Simulation summary

compound, space group, case, method, remark, result
RhCu2Al4, No. 65, +1% isotropic strain within the (001) plane, LDA, -, density of states within about 0.2 eV of the Fermi level 0.240 states/eV per atom
ordered Mg0.5Zn0.5La2Ag, No. 166, in the MgSc4Ag2Zn lattice, PBEsol+SOC, -, density of states within about 0.2 eV of the Fermi level 0.834 states/eV per atom
Ti3Ru5Al2, No. 123, -, MGGAC, doubtful, density of states within about 0.2 eV of the Fermi level 0.391 states/eV per atom
Ru4IrRhSi2, P-4m2, -, vdW-DF-cx, -, density of states within about 0.2 eV of the Fermi level 1.084 states/eV per atom
Sc2Hf2CoIrCu2, No. 115, +1.5% isotropic strain within the (100) plane, r2SCAN, -, "density of states within about 0.2 eV of the Fermi level 0.675 states/eV per atom; energy relative to the unstrained cell 4.875 meV/atom; mean in-plane stress, positive in tension 3.197 GPa"
ZrNb3Ru, No. 160, -, MS-PBEl, -, density of states within about 0.2 eV of the Fermi level 0.912 states/eV per atom
YAu4Ag2, I4/mmm, "+2% biaxial strain in the (001) plane, other dimensions held", r2SCAN, -, "density of states within about 0.2 eV of the Fermi level 0.467 states/eV per atom; energy relative to the unstrained cell 11.15 meV/atom; mean in-plane stress, positive in tension 4.481 GPa"
TiCu2Ga5, No. 139, -0.5% isotropic strain within the (001) plane, r2SCAN, -, "density of states within about 0.2 eV of the Fermi level 0.261 states/eV per atom; energy relative to the unstrained cell 0.345 meV/atom; mean in-plane stress, positive in tension -0.831 GPa"
BaHgSi, No. 194, -, r2SCAN, -, density of states within about 0.2 eV of the Fermi level 0.231 states/eV per atom; shear modulus (Hill average) 30.53 GPa; Young's modulus (Hill average) 75.07 GPa; elastic constant C11 99.37 GPa; elastic constant C12 23.54 GPa; elastic constant C13 27.94 GPa
In2AsP, P4/mmm, -, r2SCAN+D3(BJ), -, density of states within about 0.2 eV of the Fermi level 0.554 states/eV per atom
AuAlTi2O6, P4/mmm, at 3 GPa, r2SCAN, "doubtful: the average over energy may be far from the value at the Fermi level itself, and can even change the other way", density of states within about 0.2 eV of the Fermi level 0.177 states/eV per atom
SrVFeP2, No. 119, -, r2SCAN, doubtful, density of states within about 0.2 eV of the Fermi level 0.398 states/eV per atom; spin polarisation near the Fermi level -77.88 %; shear modulus (Hill average) 34.71 GPa; Young's modulus (Hill average) 89.71 GPa; elastic constant C11 131.2 GPa; elastic constant C12 44.76 GPa
Co4AgNi, No. 187, -, LDA, -, density of states within about 0.2 eV of the Fermi level 0.746 states/eV per atom; spin polarisation near the Fermi level -58.21 %; largest spin moment on one atom 1.749 μB
TmNiGe, No. 194, -, PBEsol, doubtful, density of states within about 0.2 eV of the Fermi level 3.187 states/eV per atom
Si3W2C2N3, R3m, at 16 GPa, PBEsol, -, density of states within about 0.2 eV of the Fermi level 0.206 states/eV per atom
TaNi, No. 62, -, r2SCAN+rVV10, -, density of states within about 0.2 eV of the Fermi level 0.698 states/eV per atom
Cu3Pt2Ni, No. 156, -, optB86b-vdW, -, density of states within about 0.2 eV of the Fermi level 0.910 states/eV per atom; spin polarisation near the Fermi level -36.49 %; largest spin moment on one atom 0.347 μB
CoNi3GeSi3, No. 146, +3% biaxial (0001) strain at constant perpendicular cell length, HSE06, -, "density of states within about 0.2 eV of the Fermi level 0.218 states/eV per atom; energy relative to the unstrained cell 26.11 meV/atom; mean in-plane stress, positive in tension 11.40 GPa"
Cu3Sn, No. 194, -1.2% isotropic strain within the (11-20) plane, PBEsol, doubtful, density of states within about 0.2 eV of the Fermi level 0.281 states/eV per atom
Lu2C, R-3m, on the lattice of Y2C, MS0, -, density of states within about 0.2 eV of the Fermi level 0.606 states/eV per atom; mean Fermi velocity 2.165 10⁵ m/s
Nd2Cu2Cd, No. 71, -, r2SCAN, -, density of states within about 0.2 eV of the Fermi level 1.453 states/eV per atom; spin polarisation near the Fermi level 56.83 %; largest spin moment on one atom 3.008 μB
Ce3Co2Zn2, No. 12, under 3 GPa, r2SCAN, -, density of states within about 0.2 eV of the Fermi level 1.484 states/eV per atom
Sc4C2SbAs, No. 187, +1% biaxial (11-20) strain at constant perpendicular cell length, r2SCAN, -, "density of states within about 0.2 eV of the Fermi level 0.273 states/eV per atom; energy relative to the unstrained cell 2.368 meV/atom; mean in-plane stress, positive in tension 2.337 GPa"
Ta2W3Ge, Cmmm, -, PBEsol, -, density of states within about 0.2 eV of the Fermi level 0.529 states/eV per atom
LaCoSiP, No. 129, -, PBEsol, -, density of states within about 0.2 eV of the Fermi level 0.558 states/eV per atom; spin polarisation near the Fermi level 23.64 %; shear modulus (Hill average) 52.04 GPa; Young's modulus (Hill average) 133.2 GPa; elastic constant C11 178.7 GPa; elastic constant C12 61.67 GPa
LiZrPd2, No. 194, -, vdW-DF-cx, -, density of states within about 0.2 eV of the Fermi level 0.499 states/eV per atom
Ta4P5, No. 87, -, vdW-DF-cx, -, density of states within about 0.2 eV of the Fermi level 0.478 states/eV per atom
MnRu5, No. 38, -, BEEF-vdW, -, density of states within about 0.2 eV of the Fermi level 0.933 states/eV per atom
ordered CdS0.6Se0.2Te0.2, No. 160, under 4 GPa, SOGGA11, -, density of states within about 0.2 eV of the Fermi level 0.100 states/eV per atom
NbCr3Al2C2, No. 156, -3% isotropic strain within the (0001) plane, r2SCAN, "doubtful: the average over energy may be far from the value at the Fermi level itself, and can even change the other way", density of states within about 0.2 eV of the Fermi level 0.630 states/eV per atom
AgTeS2, No. 31, under 4 GPa, HSE06, -, density of states within about 0.2 eV of the Fermi level 0.130 states/eV per atom
TaPt4Ni4, No. 139, -, r2SCAN, -, density of states within about 0.2 eV of the Fermi level 0.852 states/eV per atom; spin polarisation near the Fermi level -54.52 %; largest spin moment on one atom 0.533 μB